DFT results

r2SCAN+rVV10 gives the band of the antisymmetric deformation of CH3 bonded to Si (6 modes per cell) at the reacting site after the step O-H* + SiMe3(NMe2) → O-SiMe3* + HNMe2 on Al2O3 (amorphous, surface OH: 7.2 nm⁻²) (1.1 nm² surface cell) (remark: such values missed their lab check in r2SCAN+rVV10; one small patch, and a learned potential made the glass; the product may have lower forms) a harmonic vibrational frequency of the band's lowest mode of 1431 cm-1 and a harmonic wave number of the uppermost mode in the band of 1455 cm-1.

r2SCAN+rVV10 gives the band of the Si-H stretch of SiH2 bonded to two Si (2 modes per cell) at the reacting site before the step Si2H5* → SiH* + SiH4(g) (at two bonded surface atoms (Si-Si2H5 and Si-H)) on otherwise hydrogen-terminated Si(110) surface (1.3 nm² surface cell) a harmonic vibrational frequency of the band's lowest mode of 2186 cm-1 and a harmonic wave number of the uppermost mode in the band of 2211 cm-1.

r2SCAN+rVV10 predicts that the band of the Hf-Cl stretch of Cl bonded to Hf (2 modes per cell) at the reacting site after the step O-HfCl3* + H2S → O-HfCl2(SH)* + HCl (earlier: HfCl4 binds at O-H and loses Cl as HCl) on SiO2(101) (α-cristobalite, 4.9 single silanols/nm²) (1.6 nm² surface cell) (remark: such values missed their lab check in r2SCAN+rVV10; the product may have lower forms; less sure, as it couples to atoms that were held) has a harmonic vibrational frequency of the band's lowest mode of 349 cm-1, a harmonic wave number of the uppermost mode in the band of 379 cm-1, a harmonic wavenumber ν̃ probed by a surface-normal electric field of 376 cm-1 and a harmonic wavenumber for an electric field parallel to the surface of 357 cm-1.

r2SCAN+rVV10 predicts that the band of the symmetric C-H stretch of CH3 bonded to N (3 modes per cell) at the reacting site after the step Hf(NEtMe)4 → Hf(NEtMe)3* + NEtMe* on pristine (0001) face of beta-Si3N4 (1.5 nm² surface cell) (remark: such values missed their lab check in r2SCAN+rVV10; the product may have lower forms) has a harmonic vibrational frequency of the band's lowest mode of 2945 cm-1 and a harmonic wave number of the uppermost mode in the band of 2985 cm-1.

r2SCAN+rVV10 predicts that the band of the bend of OH bonded to Si (the highest in wavenumber of 3 such; 2 modes per cell) on amorphous Si2N2O with 1.7 NH2/nm², 3.4 OH/nm² and 3.4 NH/nm² (1.2 nm² surface cell) (remark: such values missed their lab check in r2SCAN+rVV10; one small patch, and a learned potential made the glass) has a harmonic vibrational frequency of the band's lowest mode of 999 cm-1, a harmonic wave number of the uppermost mode in the band of 1021 cm-1, a harmonic wavenumber ν̃ probed by a surface-normal electric field of 1020 cm-1 and a harmonic wavenumber for an electric field parallel to the surface of 1006 cm-1.

r2SCAN+rVV10 gives the band of the scissor of NH2 bonded to Al (3 modes per cell) at the reacting site before the step N-H* + Hf(NEtMe)4 → N-Hf(NEtMe)3* + HNEtMe on (10-10) face of AlN whose topmost Al atoms each carry one NH2 and whose topmost N atoms each carry one H (0.9 nm² surface cell) a harmonic vibrational frequency of the band's lowest mode of 1559 cm-1 and a harmonic wave number of the uppermost mode in the band of 1584 cm-1.

r2SCAN+rVV10 predicts that the band of the Si-H stretch of SiH3 bonded to Si (2 modes per cell) at the reacting site after the step Si2H6(g) → Si2H5* + H* (at two bonded surface atoms (bare Ge and bare Ge)) on otherwise hydrogen-terminated Ge(110) surface (1.4 nm² surface cell) (remark: the product may have lower forms) has a harmonic vibrational frequency of the band's lowest mode of 2195 cm-1 and a harmonic wave number of the uppermost mode in the band of 2217 cm-1.

r2SCAN+rVV10 predicts that the band of the symmetric C-H stretch of CH3 bonded to Si (3 modes per cell) at the reacting site after the step C-H* + SiMe3(NMe2) → C-SiMe3* + HNMe2 on diamond(111) with one C–H bond at each surface C atom (0.9 nm² surface cell) (remark: the product may have lower forms) has a harmonic vibrational frequency of the band's lowest mode of 2999 cm-1, a harmonic wave number of the uppermost mode in the band of 3004 cm-1, a harmonic wavenumber ν̃ probed by a surface-normal electric field of 3004 cm-1 and a harmonic wavenumber for an electric field parallel to the surface of 2999 cm-1.

r2SCAN+rVV10 gives the band of the symmetric C-H stretch of CH3 bonded to Si (3 modes per cell) at the reacting site after the step O-H* + SiMe3(NMe2) → O-SiMe3* + HNMe2 on hydroxylated m-HfO2(001) with 7.6 bridging OH/nm² (1.1 nm² surface cell) (remark: such values missed their lab check in r2SCAN+rVV10; the product may have lower forms) a harmonic vibrational frequency of the band's lowest mode of 3004 cm-1 and a harmonic wave number of the uppermost mode in the band of 3010 cm-1.

r2SCAN+rVV10 gives the band of the umbrella of SiH3 bonded to Si (2 modes per cell) at the reacting site after the step Si2H6(g) → SiH3* + SiH3* (at the two atoms of one dimer (bare Si and bare Si)) on otherwise H-covered Si0.5Ge0.5(001)-2×1 (2.5 nm² cell) (remark: the product may have lower forms) a harmonic vibrational frequency of the band's lowest mode of 849 cm-1, a harmonic wave number of the uppermost mode in the band of 865 cm-1, a harmonic wavenumber ν̃ probed by a surface-normal electric field of 865 cm-1 and a harmonic wavenumber for an electric field parallel to the surface of 849 cm-1.